Computed values

compound  symmetry  theory  result
PaLaN$_{2}$Se  #107  r2SCAN meta-GGA  in-plane (ab) hole effective mass 0.61 m₀
GaLiGe  #186  r2SCAN meta-GGA  real relative permittivity (n² − k²) at 633 nm 31; absorptive part ε$_{2}$ of the complex permittivity for 633 nm light 13
ScAgCsCl$_{6}$  #5  r²SCAN+rVV10  band center ε_3p − E$_{VBM}$ of occupied Cl states -2.08 eV
UCm$_{2}$N$_{4}$  #55  HSE06 hybrid DFT  theoretical band gap 2.28 eV